Computed values

- SiO2 on Si0.5Ge0.5(001) strained to the silicon lattice, Si dangling bond (backed by two Si and one Ge, a centre of the Pb family) near the interface, 0.9 Å into the Si0.5Ge0.5 from interface 1, total charge +1, reaction: Si-H + H in a bond of the channel → bare Si + H2: r²SCAN (remark: one path at one site in one model; the same calculation in HSE06 missed its lab check) energy of the initial state relative to the neutral dangling bond alone, H2 in the gas and a hole at the valence edge of Si0.5Ge0.5 0.07 eV, energy of the transition state relative to the neutral dangling bond alone, H2 in the gas and a hole at the valence edge of Si0.5Ge0.5 1.16 eV